DFT results

formula; space group; theory; remark; energy of mixing from Sc3Zr3FeTe2 and Sc3Hf3FeTe2 in the Amm2 structure [meV/atom]
monoclinic Fe1 Hf1 Sc3 Te2 Zr2; Pm; PBEsol; doubtful: it includes the strain energy of another functional's geometry; -8.791